{"formula": "COH adsorbed on Al-terminated γ-TiAl(110)", "xc": "rev-vdW-DF2", "remark": "this method missed its lab check", "E_form (ref. CH4(g), H2O(g), H2(g)) [eV]": 1.50}
{"formula": "OH-terminated amorphous HfO2 (6.7 OH nm⁻²)", "case": "bis(ethylcyclopentadienyl)ruthenium adsorbed on a full inhibitor layer of (dimethylamino)trimethylsilane (bound by SiMe3(NMe2) + H* → SiC3H9* + C2H7N; 2.5 per nm²), less one molecule per cell,, supercell area of 1.19 nm²", "xc": "transition-state theory on rev-vdW-DF2//r2SCAN+rVV10", "remark": "not checked against measurements; one patch of a glass that a learned potential made; with estimated vibrations", "activation energy for molecular desorption from the Arrhenius equation at 250 °C [eV]": 0.80, "log10 of the rate constant for non-dissociative desorption in s⁻¹ at 150 °C": 8.7, "log10 of the rate constant for non-dissociative desorption in s⁻¹ at 250 °C": 10.6, "log10 of the rate constant for non-dissociative desorption in s⁻¹ at 350 °C": 11.8}
{"formula": "hydrolytic cleavage of the gallium–phosphorus bond of the GaP model compound Ga(OH)2(H2O)-PH2 by H3O⁺ in aqueous acid", "case": "1 further explicit water, etchant at 1 mol/L, hydrolysis", "xc": "ωB97M-V/C-PCM//B3LYP-D4", "remark": "this method missed its lab check; the change with temperature is unreliable; the metal has fewer neighbors than in many solids, so may react far more easily than its film; the metal may hold too few waters; with so few waters the separated reactants lie too high, so the etchant seems too reactive; ωB97M-V's barriers on metals are below measured ones", "log10 of the pseudo-first-order Eyring rate constant per bond in s⁻¹ at 80 °C and 1 mol/L etchant": 2.8, "log10 of the pseudo-first-order Eyring rate constant per bond in s⁻¹ at 160 °C and 1 mol/L etchant": 4.8}
{"formula": "gaseous Te(SH)", "case": "name: (sulfanyl)tellurium", "xc": "CCSD(T)//ωB97X-D3(BJ)", "remark": "not checked against measurements; a ground state's spin is unsure", "adiabatic ionization energy (AIE) [eV]": 8.51}